- tetragonal Mn2La2SrO7 (I4mm): HSE06 calculated band gap Eg 0.00 eV